We ran r2SCAN with semicore states on an O atom (bonded to 1 In and 2 Ga at 1.91 to 2.16 Å) in amorphous indium-gallium oxide (1:1 In:Ga) (defect-free quenched configuration #3) (remark: such values missed their lab check; a learned potential made the glass) and found that its quadrupole coupling C_Q of ¹⁷O is 3.51 MHz.

We ran r2SCAN+rVV10 on CH₃F on clean Mo(110) (not dissociated, surface concentration 0.89E14 cm-2) and found that its shortest bond from adsorbate F to surface Mo is 2.37 Å, its largest change in C-F bond length on adsorption is 0.037 Å and its largest change in C-H bond length on adsorption is -0.003 Å.

We ran HSE06 on r2SCAN geometries on an O atom (bonded to 2 In and 1 Ga; 3.04 Å from the defect) at interstitial H (charge +1; as a hydroxyl; nearest metals In at 2.6 Å, Ga at 2.7 Å, Zn at 2.7 Å, Zn at 2.8 Å and Ga at 3.0 Å) in amorphous InGaZnO4 (remark: such values missed their lab check; a learned potential made the glass; the sign means little, as η is near 1) and found that its quadrupole coupling C_Q of ¹⁷O is -3.82 MHz.

We ran ωB97M-V//ωB97X-D3(BJ) on the gas-phase dissociation ScCl3(NCMe)⁻ → ScCl2(NCMe) + Cl⁻ (NCMe: acetonitrile) (remark: not checked against measurements) and found that its dissociation energy at 0 K is 2.73 eV.

We ran ωB97M-V/C-PCM//B3LYP-D4 on the aqueous cleavage of the Si-O bond of Si(OH)3-OGe(OH)3 (a cluster model of SiGe's oxide) by water (helped by H3PO4) (3 additional explicit waters, etchant concentration 1 mol/L, associative mechanism, alternative to the lowest-energy path located) (remark: this method missed its lab check) and found that its Gibbs energy barrier at 25 °C (largest rise from the reactants or any minimum reached first) is 98.5 kJ/mol.

We ran PBEsol on r2SCAN+rVV10 geometries on a freestanding corundum-type Al₂O₃ (α phase, R3̄c) nanosheet with (112̄0) faces and a thickness of 6 cation layers (indices in the a, b, c = 4.8, 4.8, 13.0 Å setting, adsorbate-free) (remark: not checked against measurements) and found that its surface energy (mean of both faces) is 2.16 J/m², its energy relative to the bulk α (corundum, R-3c) phase is 398.6 meV per cation and its magnitude of the difference between its faces' vacuum levels is 0.00 eV.

When a C atom (bonded to O and 3 C; one of 2 alike) of gaseous bis(1-dimethylamino-2-methyl-2-propoxo)tin (Sn(dmamp)2) (single molecule in vacuum) is calculated with r2SCAN ΔSCF on r2SCAN+rVV10 geometries, the core-level C 1s binding energy (from the vacuum level, calibrated to one measured line) is 291.16 eV, the core-level C 1s binding-energy shift (relative to C bonded to 4 H in gaseous CH4) is 0.32 eV, the initial-state part of the C 1s shift (relative to C bonded to 4 H in gaseous CH4) is 1.72 eV and the final-state (screening) part of the C 1s shift (relative to C bonded to 4 H in gaseous CH4) is -1.40 eV.

When a surface N atom (bonded to N and Si; 0.6 Å above the adsorbate-free surface's top heavy atom) beside reacted O3 (split into O (on Si) and O2 (on N and Si)) on bare β-Si₃N₄ (0001) surface (areal coverage of 0.67 per square nanometer) is calculated with r2SCAN on r2SCAN+rVV10 geometries (remark: the surface is metastable, as it has a lower form; other products may be lower; less sure, as electrons probably drifted into a level that the hole pulls down), the Bader charge of N (with the core hole, counting its charge) is -0.86 e.

When the gas-phase dissociative ionization e⁻ + Hf(iPr)(OMe)3 → Hf(iPr)(OMe)2 + OCH3⁺ (rearranged) + 2 e⁻ is calculated with B2GP-PLYP-D3(BJ)//ωB97X-D3(BJ) (remark: not checked against measurements), the thermochemical threshold energy at 0 K is 12.66 eV.

When Cl adsorbed on free-standing single-layer 2H-MoS₂ is calculated with r2SCAN+rVV10 (remark: not checked against measurements), the formation energy when neutral (from Cl2 gas) is 0.46 eV.

We ran r2SCAN+rVV10 on the band of the rock of SiH2 bonded to C and Ge (mixed with the rock of CH3 bonded to Si; one mode per cell) at the reacting site after the step SiH3CH3(g) → SiH2CH3* + H* (at the two atoms of one dimer (bare Ge and bare Ge)) on otherwise H-terminated Si(001)-2×1 (cell area 2.4 nm²) (remark: the product may have lower forms) and found that its harmonic wavenumber is 437 cm-1 and its harmonic wavenumber with D in place of H is 326 cm-1.

We ran r2SCAN+rVV10 on wurtzite Al₀.₆₇Sc₀.₃₃N doped with 8.33% Y on the cation sites (no applied stress, one SQS realization with cell contents Al₂₈Sc₁₆Y₄N₄₈, uniformly poled (one domain)) and found that its clamped-ion piezoelectric constant e33 is -0.49 C/m², its internal-strain part of the piezoelectric constant e33 is 3.09 C/m² and its clamped-ion elastic constant C33 is 345 GPa.

We ran r2SCAN+rVV10 on the band of the rock of CH3 bonded to C (mixed with the skeletal bend at N bonded to two C and Hf; skeletal bend at Hf bonded to three N and O; the 3rd highest in wavenumber of 3 such; one mode per cell) at the reacting site before the step O-H* + O-Hf(NEtMe)3* → (O)2Hf(NEtMe)2* + HNEtMe (earlier: Hf(NEtMe)4 binds at O-H and loses NEtMe as HNEtMe) on OH-terminated amorphous SiO₂ (4.1 OH nm⁻²) (cell area 1.5 nm²) (remark: such values missed their lab check in r2SCAN+rVV10; one small patch, and a learned potential made the glass) and found that its harmonic wavenumber is 445 cm-1 and its harmonic wavenumber with D in place of H is 394 cm-1.

When an O atom (in Cl2HMoO2; bonded to Mo, and to Si and Ge of the surface) of reacted MoO2Cl2 (split into Cl2MoO (on Ge and H) and O (on Ge and Si)) on Si0.5Ge0.5(100), with OH on each dimer's Si and H on its Ge, on alternate sides of the row (coverage 0.82 per nm²) is calculated with PBEsol ΔSCF on r2SCAN+rVV10 geometries (remark: its lab check passed, but had no case like this; one random arrangement of the alloy; other products may be lower), the core-level O 1s binding energy (from the vacuum level of the adsorbate-free surface, calibrated to one measured line) is 535.80 eV.

We ran PBEsol on single missing O atom in a stack of amorphous Al₂O₃ between two TaN(001) electrodes with 4.8 further O atoms per nm² (at interface 1, 2.0 Å away from the last atomic plane of the electrode, bonded to 2×Al and 1×Ta, 8.0×10¹³ cm⁻²) (remark: one site in one model; includes another atom's leaving its site) and found that its number of Bader electrons that the electrode gains from the defect is 0.81.

We ran HSE06 on r2SCAN geometries on a Zn atom (bonded to 4 O; 3.58 Å from the defect) at an O vacancy holding two H (charge 0; as two H on metals; the missing O was bonded to 1 In and 3 Zn; nearest metals Zn at 2.1 Å, Zn at 2.1 Å, Zn at 2.3 Å, In at 2.3 Å and Zn at 3.2 Å) in amorphous indium-zinc oxide (1:3 In:Zn) (remark: such values missed their lab check; a learned potential made the glass) and found that its quadrupole coupling C_Q of ⁶⁷Zn is 22.5 MHz.

When gaseous AlH2F (name: fluorodihydridoaluminium) is calculated with CCSD(T)//ωB97X-D3(BJ), the vertical ionization energy is 11.77 eV and the adiabatic ionization energy is 11.05 eV.

We ran r2SCAN on a freestanding 0.66-nm-thick (111)-oriented thin film of Rh (Fm3̄m) (thickness: 3 atomic layers, adsorbate: Cl (ordered, top side only), coverage: 8 atoms/nm²) and found that its density of states at the Fermi level (per atom of the conductor) is 1.45 states/(eV atom).

We ran HSE06-D3//r2SCAN+rVV10 on N₂ on the bare Cu₂O(111) surface (not dissociated, surface concentration 0.81E14 cm-2) (remark: distant slab atoms move, so it may depend on the cell's size; the surface is metastable, as it has a lower form) and found that its adsorption energy (negative if bound) is -0.64 eV.

When the gas-phase dissociative ionization e⁻ + CrOBr → CrO⁺ + Br + 2 e⁻ is calculated with ωB97M-V//ωB97X-D3(BJ) (remark: not checked against measurements), the thermochemical threshold energy at 0 K is 11.66 eV.

When F-doped Σ3 (112)[11̄0] symmetric tilt grain boundary of fcc Cu (one solute per 0.63 nm² of boundary area) is calculated with PBEsol (remark: only its sign in r2SCAN was checked against measurements), the Rice-Wang change in the work of separation per solute atom (negative if embrittling) (solute left where the cleavage finds it) is -1.79 eV.

We ran scalar-relativistic MP2 on the isolated neutral Ir–Pb diatomic system (ΔE = E_pair − ΣE_atom, lowest electronic state identified) (remark: not checked against measurements; lacks spin-orbit coupling, which matters here) and found that its interaction energy (1.2 Å apart) is 155.3 eV, its interaction energy (1.3 Å apart) is 100.2 eV, its interaction energy (1.4 Å apart) is 64.46 eV, its interaction energy (1.5 Å apart) is 40.11 eV, its interaction energy (1.6 Å apart) is 24.20 eV and its interaction energy (1.8 Å apart) is 6.732 eV.

We ran r2SCAN+rVV10//rev-vdW-DF2 on c-C(CH₂)CHCHCHCH/Pt(111) (remark: the same calculation in rev-vdW-DF2 missed its lab check) and found that its adsorption energy (negative if bound) is -3.96 eV and its formation energy (against CH4(g) and H2(g)) is 4.87 eV.

When a Zn atom (bonded to 4 O; 2.94 Å from the defect) at an O vacancy holding one H (charge +1; as H on metal; the missing O was bonded to 1 In and 2 Zn; nearest metals Zn at 1.8 Å, In at 2.0 Å, Zn at 2.8 Å, Zn at 2.9 Å and Zn at 3.0 Å) in amorphous 1:1:2 indium-gallium-zinc oxide is calculated with LAK on r2SCAN geometries (remark: such values missed their lab check; a learned potential made the glass), the quadrupole coupling C_Q of ⁶⁷Zn is -20.4 MHz.

We ran PBE0-D3(BJ)//ωB97X-D3(BJ) on I⁻ production by DEA to gas-phase IrI₃ with IrI₂ as the neutral fragment (remark: not checked against measurements; a ground state's spin is unsure) and found that its thermochemical threshold energy at 0 K is -1.50 eV.

When wurtzite AlN with Mg on 12.5% of the cation sites and Zr on 12.5% of the cation sites, with the dopants confined to every second basal plane (stress-free, Al36Mg6Zr6N48 cell) is calculated with r2SCAN, the static permittivity perpendicular to c (at fixed strain) is 9.19 and the static permittivity along c (at fixed strain) is 10.93.

When interstitial N in monoclinic HfO2 (P21/c) (net spin 0 μB at charge -1 and 1 μB at charge -2) is calculated with DD-r2SCAN (remark: a lower electronic state was found; one charge is never the lowest (negative U); one vibration describes it poorly; such values missed their lab check), the Huang Rhys factor (charge -1, from the geometry of charge -2) is 93, the effective phonon energy (charge -1, along the -1/-2 configuration coordinate) is 32 meV and the effective phonon energy (charge -2, along the -1/-2 configuration coordinate) is 31 meV.

We ran ωB97M-V/C-PCM//B3LYP-D4 on the aqueous cleavage of the Si-O bond of Si(CH3)3-OSi(OH)3 (a cluster model of a silylated oxide or low-k film) by water (helped by ethylenediamine) (associative attack at 1 molar etchant, with 3 more water molecules included explicitly) (remark: this method missed its lab check) and found that its Gibbs energy barrier at 25 °C (largest rise from the reactants or any minimum reached first) is 97.9 kJ/mol and its log10 of the Eyring rate per bond in s⁻¹ (25 °C, 1 mol/L of etchant) is -4.4.

When interstitial Cl in ZrO2 (Pca21) is calculated with G0W0@r2SCAN + r2SCAN relaxation energies (remark: a lower state may be missing; the guest may have taken a host atom's site; the host's gap may be too narrow; the carriers probably lie mostly on the host's atoms; not converged with the cell's size; not checked against measurements), the transition level above valence band (+1/-1) is 2.14 eV and the transition level above valence band (-1/-2) is 5.18 eV.

When cerium-doped Hf₀.₅Zr₀.₅O₂ in the polar Pca2_1 phase, Ce on 6.25% of cation sites (uniform cation-plane-crossing switching path through Pbcm (oxygen crosses), (111) film, ε_biax = +3%, one quasirandom Hf₁₅Zr₁₅Ce₂O₆₄ cell) is calculated with LDA (remark: the same calculation in r2SCAN+rVV10 missed its lab check; real films switch at far lower fields), the intrinsic coercive field from the path's steepest slope (forward) is 17.2 MV/cm and the intrinsic coercive field from the path's steepest slope (backward) is 17.7 MV/cm.

When the gas-phase reaction Pt(CO)4 → Pt(CO)3 + CO is calculated with a collision-limit estimate on r2SCAN-D4//PBE0-D3(BJ) (remark: not checked against measurements), the log10 of an upper bound on the high-pressure rate constant in s⁻¹ (200 °C) is 10.2, the log10 of an upper bound on the high-pressure rate constant in s⁻¹ (300 °C) is 11.6 and the log10 of an upper bound on the high-pressure rate constant in s⁻¹ (400 °C) is 12.5.

We ran rev-vdW-DF2 on the reaction SiH4* → SiH3* + H* on Si-terminated PtSi(011) (axes b < a < c) and found that its Si-H distance in the transition state (breaking bond) is 1.69 Å, its magnitude of the transition state's imaginary frequency (rigid slab) is 330 cm-1, its net Bader charge on the adsorbate in the transition state is -0.16 e and its zero-point correction to the forward barrier is -0.04 eV.